DFT results

Formula  Symmetry  System  Functional  Remark  Result
Mg2VO3  Immm  +1% uniaxial strain along [010]  PBEsol+DMFT  -  largest long-lived d-shell local moment in the paramagnetic state 2.908 μB; largest unscreened (instantaneous) d-shell local moment 2.983 μB
Cu2MoTe4  I-42m  -  r2SCAN+rVV10  -  bulk modulus B 25 GPa
rhombohedral CdSnO3  -  -  PBEsol  -  conduction-band effective mass 0.17 m_0
ordered Mg0.8Zn0.2Se  R-3m  -  PBEsol  -  harmonic mean of the directional hole effective masses 0.575 m_0
Mn2Co2Ni5  C2/m  -  PBEsol+DMFT  -  largest long-lived d-shell local moment in the paramagnetic state 3.064 μB; largest unscreened (instantaneous) d-shell local moment 3.354 μB
Y4BiSb3  Cmmm  at p = 2 GPa  r2SCAN  -  calculated band gap 0.00 eV
Au2CdSiTe4  I-42m  -  PBEsol  without LO-TO splitting  maximum zone-center phonon frequency (no LO-TO splitting) 328 cm-1
SrCu2O2  I4_1/amd  -  PBEsol  -  volume per atom 14.3 Å³/atom